Calculated properties

Formula & System & Method & Remark & Migration barrier of the pair of substitutional Mn and a vacancy on Rh sites (along [-101]) [eV] & Migration barrier of the pair of substitutional Mn and a vacancy on Rh sites (along [1-21]) [eV] & Migration barrier of the Mn interstitial or interstitialcy (along [-101]) [eV] & Migration barrier of the Mn interstitial or interstitialcy (along [1-21]) [eV] \\
\hline
Mn diffusion along the coincidence-site-lattice interface between Rh(111) and β-Si$_{3}$N$_{4}$(0001) & 25:3 surface unit cells, twist angle 30°, in-plane strain in Si$_{3}$N$_{4}$ of 2% and 2% & RPBE & the same calculation in r2SCAN missed its lab check; an idealized interface & 1.89 & 1.89 & 2.01 & 2.01 \\